Simulation summary

| crystal | symmetry | case | method | remark | result | observed |
|---|---|---|---|---|---|---|
| sapphire (Al2O3) | - | (10-11)-oriented surface, 9.9 Å thick | PBE | - | electron affinity 3.4 eV | Al2O3 (phase not stated): electron affinity = 1.35 eV |
| trigonal InGaAlAs3 | P3m1 | (11-20)-oriented surface, 4.2 Å thick | PBE | - | mean distance to the nearest neighbour 2.464 Å; distance between the film's outermost nuclei 2.876 Å; shortest distance between two atoms 2.422 Å | - |
| tetragonal CoCuAl2 | P4/mmm | - | PBEsol | - | volume 12 Å³/atom | - |
| cubic Nb6CdIn | Pm-3 | - | PBEsol | - | formation energy 0.1 eV/atom | - |
| orthorhombic PdNiGe2 | Pmn21 | (100)-oriented surface, 3.6 Å thick | PBE | - | density of states within about 0.4 eV of the Fermi level 0.635 states/eV per atom | - |
| monoclinic WMoGe2Si2 | Cm | neutral missing silicon atom (next to 5 Ge, 3 Mo and 2 W), simulation box of 36 atoms | r2SCAN | - | density of states within about 0.4 eV of the Fermi level 0.316 states/eV per atom | - |
| hexagonal MoPb2 | P6422 | - | EAM (force field) | without LO-TO splitting | highest zone-center phonon frequency 133 cm-1 | - |
| C54-TiSi2 | - | (001)-oriented surface, 4.2 Å thick | PBEsol | - | surface energy 2.1 J/m2 | - |
| KNa2SbS4 | I-42m | (001) surface, 3.9 Å film | r2SCAN | - | computed band gap 2.9 eV | - |
| monoclinic Ni6In2BiSb | P2 | neutral missing indium atom (site 2 of 2), 30-atom simulation cell, with respect to the elemental phases | r2SCAN | doubtful: it includes the strain energy of another functional's geometry | formation energy 2.6 eV | - |
| trigonal W2CO | P3m1 | - | PET-OMAD-S (machine-learned potential) | - | volume 12 Å³/atom | - |
| trigonal SrAlSnH | P3m1 | - | HSE06 | - | computed band gap 1.0 eV | - |
| SnSiO4 | I-4 | (100) surface, 7.9 Å film | HSE06@PBE | - | electron affinity 4.9 eV | - |
| thortveitite-type Mg2As2O7 | - | (110)-oriented surface, 10.3 Å thick | HSE06@PBE | - | ionization energy 9.1 eV | - |
| W4TeSe7 | - | sheet | HSE06 | doubtful: it includes the strain energy of another functional's geometry | energy of mixing from WTe2 and WSe2 as such sheets -3.157 meV/atom | - |
| rhombohedral Sb | R-3m | (0001) surface, 7.4 Å film | CHGNet 0.3.0 (machine-learned potential) | - | surface energy 0.2 J/m2 | - |